DFT (r2SCAN) run on Cu5Pt (Cmmm), ε_[001] = +2%, uniaxial finished: volume = 12.2 Å³ per atom
vdW-DF-cx run on Ba2SnPbO6 (P4/mmm) finished: volume = 15.3 Å³ per atom
DFT (PBE) run on WTiN (P3m1) finished: volume = 12.3 Å³ per atom
PET-OMat-S (machine-learned potential) run on TaNbMoSi6 (P2221), P2221 order with 0% unlike pairs finished: volume = 14.3 Å³ per atom